La2NiVO6 [R-3], at 3 GPa
functional: r2SCAN+rVV10
net moment: 0.1 μB per atom

VTiNbS6 [Cm], -0.75% uniaxial strain along [010]
functional: HSE06+D3(BJ)
net moment: 0.2 μB per atom

tetragonal Zn6NiMn [#139], at 3 GPa
functional: r²SCAN
net moment: 0.0 μB per atom

tetragonal Rh3Mn2In [#123], -1.6% uniaxial strain along [001]
functional: BLYP
net moment: 1.4 μB per atom

cubic GaAl3Ru4V4Nb4 [#215], on the lattice of Nb4Mn4Ru4Al3Ga
functional: MS-PBEl
net moment: 0.7 μB per atom

orthorhombic Tl2IrPO8 [#65]
functional: r2SCAN+SOC
net moment: 0.1 μB per atom

orthorhombic MnS2 [#42]
functional: HSE06+D3(BJ)
net moment: 1.0 μB per atom

FeMn3Ni3 [P1]
functional: HSE
net moment: 0.1 μB per atom